Formula, Case, Theory, Remark, E − E_polar [meV per 4-atom cell]
monolayer SnSe in the SnS structure, "at +2% strain along the zigzag axis with the other axis held, in a form with the polar displacement turned along the zigzag axis, on the polar form's lattice", r2SCAN+rVV10, not checked against measurements, 61.11
monolayer SnTe in the SnS structure, "at -1% biaxial strain, in a form with the polar displacement turned along the zigzag axis, on the polar form's lattice", r2SCAN+rVV10, not checked against measurements, 5.53